Computed values

We ran PBE+U on CuIn2Al3O8 (Cm) and found that its electronic density of states near the Fermi level (within about 0.4 eV) is 0.053 states/eV per atom.

We ran DFT-HSE06 on a sheet of Cr$_{2}$I$_{2}$ClBr$_{3}$ (strained +1% along both in-plane axes) and found that its magnetic moment is 0.75 Bohr magnetons per atom.